DFT results

Q: What does r2SCAN+rVV10 give for CdZnBe2Te4 (I-42m)?
A: The volume per atom is 26.6 Å3/atom.